Computed values

hybrid DFT (HSE06) predicts that a neutral missing Ga atom (v_Ga) (site 1 of 6) in Ga6P3As2Sb (Cm) (36-atom cell, chemical potentials of the pure elements) (remark: doubtful: it includes the strain energy of another functional's geometry) has a defect formation enthalpy ΔHf of 4.68 eV. r2SCAN+SOC predicts that the (101) surface of Zn2In3 (P4/mbm) (slab thickness = 12.6 Å) has an electron work function of 4.08 eV. r2SCAN+D3(BJ) predicts that Ti-site Y (Y_Ti) (12-fold site) in Ti5Se4 (I4/m) (on 1 of 15 sublattice sites) has a D(E) averaged from about 0.4 eV below to about 0.4 eV above EF of 0.766 states/eV per atom. hybrid DFT (HSE06) predicts that the (110) surface of Sc5CoAg4 (P4/mmm) (9.2 Å film) has a net magnetic moment μ of 0.05 μB per atom. hybrid DFT (HSE06) predicts that NbNiSi2 (P4/nmm) has a calculated band-gap energy of 0.00 eV. DD-PBE0 gives the neutral Se self-interstitial (Se_i) in CaMg5Se6 (C2/m) (periodic cell with 36 atoms) a calculated widest DOS gap near the Fermi level EF of 3.264 eV and a calculated energy gap between occupied and unoccupied states of 3.264 eV. optB88-vdW predicts that a (001) film of La2Rh2Zn (about 12 Å thick (on the ordered crystal's own axes), with Cu for the outermost Rh) has a D(E) averaged from about 0.2 eV below to about 0.2 eV above EF of 0.758 states/eV per atom. PBEsol+SOC gives a neutral Mg-on-Pt antisite in MgPtAs (F-43m) (48-atom cell) a D(E) averaged from about 0.4 eV below to about 0.4 eV above EF of 0.403 states/eV per atom. DFT (r2SCAN) gives Mn-site Pt (Pt_Mn) in Ca2MnSbO6 (P21/m) (on 1 of 4 sublattice sites) (remark: not the ground state) a calculated widest DOS gap near the Fermi level EF of 0.297 eV and a calculated energy gap between occupied and unoccupied states of 0.000 eV. hybrid DFT (HSE06) gives the (001) surface of ScAlN2 (P4/nmm) (8.4 Å film) a calculated band-gap energy of 1.91 eV. SCAN+rVV10 predicts that a neutral Cd vacancy (next to 3 S and 1 Te) in Cd2Hg3STe4 (Cm) (30-atom cell, from the pure elements) (remark: doubtful: it includes the strain energy of another functional's geometry) has a defect formation enthalpy ΔHf of 2.53 eV. MACE-MPA-0 (machine-learned potential) predicts that LiZrCu3Au (R3m) has a VRH shear modulus G of 40.42 GPa, a Hill Young's modulus EH of 108.0 GPa, a highest Γ-point phonon frequency of the simulation cell of 305.6 1/cm, a polycrystalline Poisson's ratio ν (Hill average) of 0.336, a longitudinal wave velocity of the polycrystalline aggregate of 4.326 km s⁻¹ and a transverse wave speed cT in a polycrystalline solid of 2.152 km s⁻¹.